Computed values

Ta₃Nb₃P₄N₂ in C2
functional: DFT (PBE)
P–neighbour distance averaged over the 6 closest atoms: 2.479 Å
N–neighbour distance averaged over the 6 closest atoms: 2.410 Å